Calculated properties

Crystal	Case	Method	Remark	Result
Ga<sub>2</sub>O<sub>3</sub> in the amorphous phase	Ga atom (bonded to 4 O at 1.84 to 1.86 Å), non-defective cell, melt-quench realization 4	r2SCAN	such values missed their lab check; a learned potential made the glass	quadrupole coupling C_Q of ⁷¹Ga 13.2 MHz; field-gradient asymmetry η 0.62
amorphous InGaZnO4	Ga atom (bonded to 5 O; 3.93 Å from the defect) at interstitial H (charge -1; as a hydroxyl; nearest metals In at 2.5 Å, Ga at 2.6 Å, Ga at 2.7 Å, In at 2.8 Å and Ga at 2.9 Å)	LAK on r2SCAN geometries	such values missed their lab check; a learned potential made the glass; metals trap two of the electrons, and in HSE06 such forms are almost never as stable as charge +1	quadrupole coupling C_Q of ⁷¹Ga -23.4 MHz
a-InGaZnO (In:Ga:Zn = 1:3:6)	Ga atom (bonded to 4 O; 3.45 Å from the defect) at interstitial H (charge -1; as H on metal; nearest metals Zn at 1.6 Å, Zn at 1.7 Å, Ga at 2.3 Å, Zn at 2.8 Å and In at 3.1 Å)	HSE06 on r2SCAN geometries	such values missed their lab check; a learned potential made the glass; usually not the lowest form at this charge	quadrupole coupling C_Q of ⁷¹Ga -20.8 MHz
a-InGaZnO (In:Ga:Zn = 4:2:3)	Ga atom (bonded to 4 O; 3.76 Å from the defect) at an O vacancy holding one H (charge +1; as H on metal; the missing O was bonded to 2 In and 2 Zn; nearest metals In at 2.0 Å, Zn at 2.2 Å, In at 2.3 Å, Zn at 2.6 Å and In at 3.4 Å)	r2SCAN	such values missed their lab check; a learned potential made the glass	quadrupole coupling C_Q of ⁷¹Ga 17.0 MHz; field-gradient asymmetry η 0.51
a-InGaZnO (In:Ga:Zn = 1:3:2)	Ga atom (bonded to 4 O; 3.57 Å from the defect) at interstitial H (charge +1; as a hydroxyl; nearest metals Ga at 2.3 Å, Zn at 2.4 Å, Zn at 2.7 Å, Zn at 2.7 Å and Ga at 3.2 Å)	HSE06 on r2SCAN geometries	such values missed their lab check; a learned potential made the glass; the sign means little, as η is near 1	quadrupole coupling C_Q of ⁷¹Ga 5.6 MHz
amorphous ternary oxide containing indium and gallium in a mole ratio of 1 to 1	Ga atom (bonded to 4 O at 1.81 to 1.90 Å), non-defective cell, melt-quench realization 2	LAK on r2SCAN geometries	such values missed their lab check; a learned potential made the glass; the sign means little, as η is near 1	quadrupole coupling C_Q of ⁷¹Ga 26.7 MHz
a-InGaZnO (In:Ga:Zn = 2:2:1)	Ga atom (bonded to 4 O; 3.24 Å from the defect) at interstitial H (charge -1; as H on metal; nearest metals In at 1.9 Å, In at 2.0 Å, In at 2.2 Å, Zn at 2.9 Å and Ga at 3.2 Å)	HSE06 on r2SCAN geometries	such values missed their lab check; a learned potential made the glass; usually not the lowest form at this charge	quadrupole coupling C_Q of ⁷¹Ga 17.0 MHz
amorphous ternary oxide containing indium and gallium in a mole ratio of 1 to 5	Ga atom (bonded to 5 O; 2.61 Å from the defect) at an O vacancy holding two H (charge +2; as one H on metal and a hydroxyl; the missing O was bonded to 3 Ga; nearest metals Ga at 2.0 Å, Ga at 2.2 Å, Ga at 2.6 Å, Ga at 3.2 Å and Ga at 3.4 Å)	HSE06 on r2SCAN geometries	such values missed their lab check; a learned potential made the glass	quadrupole coupling C_Q of ⁷¹Ga 21.5 MHz
a-InGaZnO (In:Ga:Zn = 3:1:2)	Ga atom (bonded to 4 O; 3.21 Å from the defect) at an O vacancy holding one H (charge +1; as H on metal; the missing O was bonded to 1 In, 1 Ga and 2 Zn; nearest metals Zn at 2.0 Å, Zn at 2.0 Å, In at 2.5 Å, Ga at 2.9 Å and Ga at 3.2 Å)	HSE06 on r2SCAN geometries	such values missed their lab check; a learned potential made the glass	quadrupole coupling C_Q of ⁷¹Ga 11.5 MHz
amorphous Ga-Zn oxide (Ga:Zn = 1:1)	Ga atom (bonded to 4 O at 1.80 to 1.91 Å), defect-free, quenched sample 2	r2SCAN	such values missed their lab check; a learned potential made the glass	quadrupole coupling C_Q of ⁷¹Ga -21.2 MHz; field-gradient asymmetry η 0.34
a-InGaZnO (In:Ga:Zn = 1:4:1)	Ga atom (bonded to 4 O; to 5 O without the defect; 2.73 Å from the defect) at interstitial H (charge +1; as a hydroxyl; nearest metals Ga at 2.5 Å, Ga at 2.5 Å, Ga at 2.7 Å, Ga at 2.7 Å and Ga at 2.8 Å)	LAK on r2SCAN geometries	such values missed their lab check; a learned potential made the glass	quadrupole coupling C_Q of ⁷¹Ga 21.4 MHz
a-InGaZnO (In:Ga:Zn = 3:2:1)	Ga atom (bonded to 5 O at 1.85 to 2.24 Å), non-defective cell, melt-quench realization 2	HSE06 on r2SCAN geometries	such values missed their lab check; a learned potential made the glass	quadrupole coupling C_Q of ⁷¹Ga -14.1 MHz
a-InGaZnO (In:Ga:Zn = 1:1:2)	Ga atom (bonded to 5 O at 1.86 to 2.00 Å), non-defective cell, melt-quench realization 3	HSE06 on r2SCAN geometries	such values missed their lab check; a learned potential made the glass; the sign means little, as η is near 1	quadrupole coupling C_Q of ⁷¹Ga -18.3 MHz
amorphous ternary oxide containing gallium and zinc in a mole ratio of 2 to 1	Ga atom (bonded to 4 O; 2.76 Å from the defect) at interstitial H (charge +1; as a hydroxyl; nearest metals Ga at 2.2 Å, Ga at 2.3 Å, Ga at 2.6 Å, Ga at 2.8 Å and Ga at 3.4 Å)	r2SCAN	such values missed their lab check; a learned potential made the glass	quadrupole coupling C_Q of ⁷¹Ga 27.6 MHz; field-gradient asymmetry η 0.19
a-InGaZnO (In:Ga:Zn = 2:1:1)	Ga atom (bonded to 4 O at 1.82 to 1.97 Å), non-defective cell, melt-quench realization 7	r2SCAN	such values missed their lab check; a learned potential made the glass; the sign means little, as η is near 1	quadrupole coupling C_Q of ⁷¹Ga -20.9 MHz; field-gradient asymmetry η 0.99
amorphous Ga-Zn oxide (Ga:Zn = 5:1)	Ga atom (bonded to 4 O; 2.91 Å from the defect) at interstitial H (charge -1; as a hydroxyl; nearest metals Ga at 2.4 Å, Ga at 2.4 Å, Zn at 2.9 Å, Ga at 2.9 Å and Ga at 3.3 Å)	LAK on r2SCAN geometries	such values missed their lab check; a learned potential made the glass; metals trap two of the electrons, and in HSE06 such forms are almost never as stable as charge +1	quadrupole coupling C_Q of ⁷¹Ga -16.3 MHz